DFT results

compound	symmetry	case	theory	remark	result
the reaction SiCl2SiCl3* → SiCl3* + SiCl2* on Si-terminated HfSi(210) (axes b < c < a)	-	-	rev-vdW-DF2	this method missed its lab check; the saddle is mainly another motion than the bond's breaking; further bonds break past the saddle	energy barrier for the surface reaction from the adsorbed initial state 0.82 eV
4H-SiC	-	Mg_Si–Si_C pair, 4H polytype, charge +1, spin 1/2, on the hexagonal site of Si and the quasi-cubic site of C, about Cs symmetry, nucleus: Si with 3 C at 1.86 to 1.89 Å and 1 Si at 2.47 Å, 2.47 Å from the atom with the most spin, mean of 2 alike	HSE06	this charge is never the stable one; the isotropic part lacks core polarization	isotropic HFCC of ²⁹Si -106 MHz; silicon-29 dipolar hyperfine coupling constant (A∥ − A_iso)/2 -23.5 MHz
a-Ta2O5 (4.7 OH/nm²)	-	surface Ta atom (bonded to 6 O, and to O of the adsorbate; 3.7 Å below the adsorbate-free surface's top heavy atom) beside the adsorbed product of the step O-Hf(C5H5)(NMe2)2* + H2O → O-Hf(C5H5)(NMe2)(OH)* + HNMe2 (earlier: HfCp(NMe2)3 binds at O-H and loses NMe2 as HNMe2), coverage 0.79 per nm²	HSE06 ΔSCF on r²SCAN+rVV10 geometries	its lab check passed, but had no case like this; one small patch, and a learned potential made the glass; the surface is metastable, as it has a lower form; its calibration, in a metal, may not carry over; the product may have lower forms; less sure for a transition metal in a compound	EB(Ta 4f7/2) (adsorbate-free surface E_vac = 0, calibrated to one experimental line) 31.08 eV
SiO2/Si3N4 interface	-	N atom (bonded to 2 Si at 1.66 to 1.70 Å and 1 As at 2.04 Å; bonded to the added As; 1.8 Å into the amorphous Si3N4 from the interface) at a Si dangling bond (backed by two N and one O) with As in place of the Si (charge 0; 0.4 Å into the amorphous Si3N4 from the interface) in a stack	PBEsol ΔSCF on HSE06 geometries	atoms' shifts narrowly missed their lab check; one small model of the interface	N 1s CLS vs. mean BE inside defect-free a-Si3N4 -0.14 eV; N 1s initial-state shift with respect to the average binding energy in the interior of the amorphous Si3N4 without the defect 0.07 eV; final-state term in ΔEB(N 1s), taking the interior mean of the defect-free amorphous Si3N4 as zero -0.21 eV
a free-standing (0001) film of 7 cation layers cut from α (corundum, R-3c) Al2O3	-	indexed on a 4.8 × 4.8 × 13.0 Å cell, 2×2 cell, bare, doped with 2 Ca for Al and 1 O vacancy per 78 Å² cell, dopants in the middle layers	LDA on r²SCAN+rVV10 geometries	not checked against measurements; includes a lasting rearrangement of the host	solution energy (taking up rock-salt CaO and giving off corundum) 2.123 eV per Ca; magnitude of the doping-induced change in the vacuum-level step 0.39 eV
bare Cu(111)	-	surface Cu atom (bonded to 9 Cu, and to Si of the adsorbate; 0.1 Å above the adsorbate-free surface's top heavy atom) beside the adsorbed product of the step SiH2* → SiH* + H* (earlier: SiH4 dissociates at its bond to H, then the fragment gives H to the face), coverage 1.14 per nm²	RPBE ΔSCF on r²SCAN+rVV10 geometries	its lab check passed, but had no case like this; the product may have lower forms	Cu 2p3/2 core-level binding energy relative to EF (calibrated against one experimental peak) 932.71 eV; binding energy offset of the copper 2p3/2 photoemission peak from the substrate's own peak -0.10 eV
monoclinic Ga2O3	-	Al_Ga–Al_Ga pair, charge 0, on the Ga site with 6 O at 1.94 to 2.08 Å, atom: O with 2 Ga at 1.87 to 2.09 Å and 2 Al at 1.95 to 2.01 Å, 2.0 Å from the defect	PBEsol ΔSCF on r²SCAN geometries	such values missed their lab check	oxygen 1s core-electron binding energy minus its value at the same site in the defect-free lattice 0.08 eV; O 1s binding energy minus its site-averaged value in the defect-free lattice 0.19 eV
Ga-Zn-O in the amorphous phase (Ga:Zn at. ratio 2:1)	-	Ga atom (bonded to 4 O; 3.50 Å from the defect) at interstitial H (charge +1; as a hydroxyl; nearest metals Zn at 2.4 Å, Ga at 2.4 Å, Ga at 2.6 Å, Zn at 2.6 Å and Ga at 2.8 Å)	LAK on r²SCAN geometries	such values missed their lab check; a learned potential made the glass; includes a lasting rearrangement of the glass	NQCC C_Q for Ga-71 16.1 MHz
antiferrodistortive TiSrO3	-	point defect Re_Ti, charge 0, spin 3/2, about C4h symmetry, nucleus: O with 2 Ti at 1.93 to 1.98 Å and 3 Sr at 2.75 to 2.76 Å, 4.38 Å from the atom with the most spin, mean of 24 alike	HSE06	some of the distortion may be the host's own	¹⁷O HFC principal value Aii (lowest in magnitude) 0.10 MHz; ¹⁷O A-tensor eigenvalue of intermediate magnitude 0.11 MHz; largest-magnitude principal value of the ¹⁷O hyperfine tensor -0.51 MHz; core contribution to the ¹⁷O Fermi contact term 0.01 MHz
clean Ir(100) surface after uptake of 6.8 Cl atoms/nm²	-	reaction 1/2 Cl2(g) → Cl(surface), 1.18 nm² cell	rev-vdW-DF2//r²SCAN+rVV10	r2SCAN+rVV10 missed its lab check	mean energy change of the reaction on going from zero to this coverage -2.04 eV; mean energy of reaction for raising the coverage from 3.4 per nm² to this value -2.01 eV
a free-standing (001) film of 6 cation layers cut from tetragonal (P42/nmc) HfO2	-	indexed on a 3.6 × 3.6 × 5.2 Å cell, with 1 × (O replaced by 2 Cl) on each face per 25 Å² cell	r²SCAN+rVV10	not checked against measurements; it may have no barrier to the lower form; only metastable	avg. bond length of surface Cl (CN = 2) 2.61 Å; avg. Bader charge of surface Cl (CN = 2) -0.64 e; avg. bond length of surface O (CN = 2) 1.88 Å; avg. Bader charge of surface O (CN = 2) -1.13 e; avg. bond length of surface O (CN = 4) 2.19 Å; avg. Bader charge of surface O (CN = 4) -1.35 e
bare Pt(111)	-	band of the Hf-Cl stretch of Cl bonded to Hf (2 modes per cell) at the reacting site after the step HfCl4 → HfCl3* + Cl*, 1.1 nm² cell	r²SCAN+rVV10	not checked against measurements; the product may have lower forms	per-cell infrared absorption intensity for light polarized normal to the surface 20 km/mol
one Hf atom on free-standing monolayer 1H-MoSe2 with two neighbouring empty Se columns	-	where it lands, in a periodic sheet of 77 atoms	HSE06+rVV10 on r²SCAN+rVV10 geometries	-	E_HOMO vs. vacuum level on the side with the atom -5.32 eV; LUMO energy relative to the vacuum level on the atom's side -4.48 eV
gaseous BCl2(NC4H8)	-	name: dichloro(pyrrolidino)borane	ωB97X-D3(BJ)	-	zero-point energy 3.497 eV
amorphous In-Ga-Zn oxide (In:Ga:Zn = 1:2:1)	-	O atom (bonded to 2 Ga and 1 Zn at 1.85 to 1.97 Å), defect-free, quenched sample 6	r2SCAN	such values missed their lab check; a learned potential made the glass	¹⁷O quadrupolar coupling constant C_Q 5.50 MHz; quadrupole asymmetry parameter η 0.46
Y2O3	Ia-3	bixbyite-type structure, in tension along [100], other stresses relaxed	r2SCAN	past the first instability in r2SCAN	ε_trans along [010] at ε_axial = +20% -5.5 %; ε_trans along [010] at ε_axial = +20.6% -6.8 %; ε_trans along [010] at ε_axial = +21.2% -7.6 %; ε_trans along [010] at ε_axial = +22.5% -10.5 %; ε_trans along [010] at ε_axial = +23.1% -11.6 %; ε_trans along [010] at ε_axial = +23.8% -12.7 %
bare Ta(110) slab	-	C atom (bonded to 3 H and Si, and to Ta of the surface) of intact adsorbed SiMe3(NHSiMe3), coverage 0.81 per nm²	r²SCAN on r²SCAN+rVV10 geometries	-	ground-state q_Bader(C) -0.81 e; Bader charge on core-ionised C, counting the hole's positive charge -1.52 e; screening electrons gained by the adsorbate with the core hole (Bader count, which overstates charge transfer) 0.49
second transition state in the aqueous cleavage of the Si-O bond of Si(OH)3-OSi(NH2)3 (a cluster model of silicon oxynitride) by OH⁻	-	3 further explicit waters, etchant at 1 mol/L, associative path; at this point: Si-O breaks	ωB97M-V/SMD//B3LYP-D4	-	Si(central)–O(leaving) Wiberg index 0.25; net atomic charge of the silicon centre from intrinsic atomic orbitals 1.88 e; leaving-oxygen IAO charge -1.05 e
aqueous reaction Zr(OSiH3)2(OH)-OSiH3 + F⁻ (Zr–O cleavage, Zr silicate cluster model)	-	3 further explicit waters, etchant at 1 mol/L, an alternative to the lowest path found, a path on which the metal first binds the new group	ωB97M-V/SMD//B3LYP-D4	this method missed its lab check; the metal has fewer neighbors than in many solids, so may react far more easily than its film; the metal may hold too few waters; ωB97M-V's barriers on metals are below measured ones; forms with a further bridge, which can be much lower, were left out	activation free energy at 25 °C (largest rise from the reactants or any earlier minimum) 74.1 kJ mol⁻¹
a-In–Ga–Zn–O with cation ratio In:Ga:Zn = 10:1:1	-	O atom (bonded to 3 In and 1 Zn; 2.77 Å from the defect) at interstitial H (charge -1; as H on metal; nearest metals Zn at 1.8 Å, In at 1.9 Å, In at 2.9 Å, In at 3.3 Å and In at 3.4 Å)	LAK on r²SCAN geometries	such values missed their lab check; a learned potential made the glass; the structure isn't a minimum in HSE06; usually not the lowest form at this charge; the sign means little, as η is near 1	¹⁷O quadrupolar coupling constant C_Q -1.82 MHz
bixbyite In2O3	Ia-3	Si_In–Zn_In pair, charge 0, C1 symmetry, local vibrational mode: the highest of 4 found about its light atoms, mainly a stretch of O-Si	r2SCAN	its lab check passed, but had no case like this; the structure may be metastable in r2SCAN	ν_harm 813 1/cm; harmonic LVM frequency ω with ³⁰Si instead of ²⁸Si as the defect Si atom 801 1/cm; ¹⁸O-labelled mode wavenumber in the harmonic approximation (label replacing one ¹⁶O at 1.66 Å from the Si of the defect) 797 1/cm
perovskite (CaTiO3)_8 containing 4 Ca-site Nd and 4 Ti-site Al	-	one quasi-random cell, stress-free, space group P1, pseudocubic axes a ≤ b ≤ c	r²SCAN+rVV10	this method missed its lab check; the perovskite cell's tilts and polarity may come from its cation order; the cell is polar, so this may be a frozen ferroelectric's response	soft-mode frequency (E ∥ a) 153 1/cm; ω_soft (E ∥ b) 153 1/cm; soft-mode frequency along the c axis 172 1/cm; soft-mode fraction of the ionic dielectric tensor component ε_ion,aa 0.11; proportion of the ionic dielectric response along b arising from the soft phonon 0.15; ratio of the soft-mode dielectric strength to the ionic permittivity along c 0.13
penetration of atomic chlorine into the aluminum-terminated (110) surface of Al3Ti	-	1.4 Cl atoms/nm², from its most stable site on the surface to that 2.15 to 5 Å deep	rev-vdW-DF2	not checked against measurements; the saddle leads to a state with a displaced host atom	overall classical barrier height (ZPE excluded) 5.38 eV; ΔZPE‡ 0.01 eV; ν0(300 °C) 5e+11 s⁻¹
Sc substituting for one Si atom at a depth of 3.3 Å in Ni/Si-terminated NiSi(010)	-	axes b < a < c	RPBE on rescaled rev-vdW-DF2 geometries	the same calculation in rev-vdW-DF2 missed its lab check on pure metals	Sc-for-Si substitution energy vs. solid scandium and silicon 0.03 eV; seg. energy (ref. like site at depth 5.0 Å, negative favors this site) -0.34 eV
adsorbate-free W(110)	-	one impact of a neutral 75 eV Ar atom, incident along the normal, aimed at a point 0.1 Å from the middle of the widest gap between the top atoms, on a line that passes 1.57 Å from W at the top and 1.73 Å from W at the top, slab at 0 K	r²SCAN molecular dynamics	one trajectory, not a mean	outgoing kinetic energy of the scattered argon projectile 4.51 eV; retained energy fraction of reflected Ar 6.0 %; polar exit angle θf of scattered Ar, measured from the normal 18 degrees; angle between the incoming and outgoing velocity vectors of the reflected argon 162 degrees
gaseous Fe(OAc)3⁺	-	triplet, cation of: tris(acetato)iron	ωB97X-D3(BJ)	-	shortest central atom–ligand distance d(Fe–O) 1.853 Å; maximum centre-to-ligand Fe–O distance 1.924 Å; smallest oxygen–iron–oxygen angle 69 degrees; largest angle subtended at Fe by two O atoms 165 degrees
tetragonal HfSiO4	I4_1/amd	F_O–H_i pair, charge +1, spin 1/2, about C1 symmetry, nucleus: O with 1 Si at 1.61 Å and 2 Hf at 2.15 to 2.25 Å, 2.06 Å from the atom with the most spin	PBEsol on HSE06 geometries	this charge is never the stable one	isotropic ¹⁷O HFCC -43.2 MHz; ¹⁷O anisotropic hfi parameter (A∥ − a)/2 -15.0 MHz; ¹⁷O NQCC -2.65 MHz; spin density integrated over the atom's Voronoi cell 0.088 electrons
a-Hf2Si2O5N2	-	reaction Hf-O + NH3 → Hf-NH2 + H-O of one molecule with one Hf-O bond, mean over 3 typical bonds	r²SCAN+rVV10	this method missed its lab check on reaction energies; a learned potential made the glass; the search is unsure in glasses with a metal; at some sites the attacked bond doesn't fully break	product-state energy with the free molecule plus empty glass as the zero of energy (negative = more stable) 1.10 eV
gas-phase ligand exchange Ni(EtCp)2 + Al(CH3)3 → Ni(EtCp)(CH3) + Al(EtCp)(CH3)2	-	-	ωB97M-V//ωB97X-D3(BJ)	not checked against measurements	relative enthalpy of the triplet transition state for step 1 of 2 at 298 K (separated reactants = 0) 27.7 kJ mol⁻¹
gas-phase abstraction reaction of MoBr4 with SiCl3 to give MoBr3 and SiBrCl3	-	-	PBE0-D3(BJ)//ωB97X-D3(BJ)	the same calculation in ωB97M-V missed its lab check on activation energies	enthalpy change from separated reactants to the quartet-path TS at 298 K -24.0 kJ mol⁻¹
alpha-quartz GeO2	P3_121	point defect B_Ge, net spin 1 μB at charge 0 and 0 μB at charge -1	DD-r²SCAN	one vibration describes it poorly; such values missed their lab check	mean number of phonons emitted (Huang–Rhys factor) on relaxing in charge state 0 from the charge -1 geometry 66; energy of the effective phonon mode at charge 0, 1D configuration coordinate for the 0/-1 transition 21 meV; mean number of phonons emitted (Huang–Rhys factor) on relaxing in charge state -1 from the charge 0 geometry 41; energy of the effective phonon mode at charge -1, 1D configuration coordinate for the 0/-1 transition 54 meV; luminescence band width at 0 K for capture of an electron by the defect with charge 0 0.46 eV
the intermediate in the aqueous cleavage of the Si-C bond of SiF3-CH2CH2SiH3 (a cluster model of SiC or SiCO) by HF	-	3 further explicit waters, etchant at 1 mol/L, associative path; at this point: adduct	B3LYP-D4/C-PCM	-	Si–C(leaving group) distance 1.868 Å